Computed values

LuCuAs₂ [No. 129]; r2SCAN; mean interband ε2 from 800 to 2500 nm: 16
ZrRhGa₂ [No. 63]; r2SCAN; mean interband ε2 from 800 to 2500 nm: 26
Ca6Zn2N [Fm-3m]; r2SCAN; mean interband ε2 from 800 to 2500 nm: 13
BaIr₂Cu [No. 160]; r2SCAN; mean interband ε2 from 800 to 2500 nm: 13
ScTiPt₆ [No. 123]; r2SCAN; mean interband ε2 from 800 to 2500 nm: 28
BaPdSn₂ [No. 166]; r2SCAN; mean interband ε2 from 800 to 2500 nm: 14
Ti₄CuC₃ [No. 194]; r2SCAN; mean interband ε2 from 800 to 2500 nm: 34
FePt [C2/m]; r2SCAN; mean interband ε2 from 800 to 2500 nm: 34
Ba₂MgIr₂Ga [No. 72]; r2SCAN; mean interband ε2 from 800 to 2500 nm: 24
Sc₃CoAl₃Si₂ [No. 189]; r2SCAN; mean interband ε2 from 800 to 2500 nm: 17
Sr₂BiSe₄ [No. 55]; r2SCAN+rVV10; mean interband ε2 from 800 to 2500 nm: 8.2
BaIrAl₄ [No. 51]; r2SCAN; mean interband ε2 from 800 to 2500 nm: 21
Ti₂PdGe₂ [No. 12]; r2SCAN; mean interband ε2 from 800 to 2500 nm: 36
Ca₂LaMg₅ [No. 139]; r2SCAN; mean interband ε2 from 800 to 2500 nm: 38
Hf3CoB7 [Cmcm]; r2SCAN; mean interband ε2 from 800 to 2500 nm: 33
Ti₄NbC₄ [No. 87]; r2SCAN; mean interband ε2 from 800 to 2500 nm: 25
NdNi2Ge2 [I4/mmm]; r2SCAN; mean interband ε2 from 800 to 2500 nm: 21
MgPtP [No. 26]; r2SCAN; mean interband ε2 from 800 to 2500 nm: 4.8
Rh₂HfSi [No. 63]; r2SCAN; mean interband ε2 from 800 to 2500 nm: 24
Y2RhAl3 [P63/mmc]; r2SCAN; mean interband ε2 from 800 to 2500 nm: 34
YRhCu₂ [No. 139]; r2SCAN; mean interband ε2 from 800 to 2500 nm: 19
CaAgAuIn [No. 216]; r2SCAN; mean interband ε2 from 800 to 2500 nm: 41
Sc₆RhIn₅ [No. 65]; r2SCAN; mean interband ε2 from 800 to 2500 nm: 38
BaZn2Ge2 [I4/mmm]; r2SCAN; mean interband ε2 from 800 to 2500 nm: 17
Zr₅Ru₄Zn [No. 123]; r2SCAN; mean interband ε2 from 800 to 2500 nm: 39
LaNi₂Cu [No. 160]; r2SCAN; mean interband ε2 from 800 to 2500 nm: 34
TaIrZn [No. 189]; r2SCAN; mean interband ε2 from 800 to 2500 nm: 23
Ti₃Zn₂In [No. 123]; r2SCAN; mean interband ε2 from 800 to 2500 nm: 26
Pd6AuAs [C2/m]; r2SCAN; mean interband ε2 from 800 to 2500 nm: 43
Pt3Cu2Au [Fddd]; r2SCAN; mean interband ε2 from 800 to 2500 nm: 67
Sc₂MgTiN [No. 123]; r2SCAN; mean interband ε2 from 800 to 2500 nm: 20
Ti₄InAlN₂ [No. 187]; r2SCAN; mean interband ε2 from 800 to 2500 nm: 28